Calculated properties

According to DFT-r2SCAN, the (01-18) surface of CaAl3 [R-3m] has a γ_surf of 0.93 J/m^2.
According to DFT-r2SCAN, ZrPt7 [Fm-3m] has a shear modulus G of 72 GPa and a Young's modulus E of 197 GPa.
According to DFT-r2SCAN, ZrSiO(041) surface [Cmcm, orthorhombic] has an E_vac − EF of 3.99 eV.
According to DFT-r2SCAN, Sc₂ON(001) surface [I4₁/amd, tetragonal] has a γ_surf of 1.41 J/m^2.
According to DFT-HSE06, Mn₂GeO₆ [Cmmm, orthorhombic] has a calculated smallest direct gap of 1.89 eV.
At the DFT-HSE06 level, CsGa₄O(OH)₃F₈ [P1, triclinic] shows a calculated electronic band gap of 5.51 eV.
According to DFT-r2SCAN, Gd₄NiSi₃O₁₃ [P6₃, hexagonal] has a bulk modulus K of 143 GPa.
At the DFT-r2SCAN level, Cs₂BeSiH₆ [P3m1, trigonal] shows a magnetic moment of 0.00 μB/atom.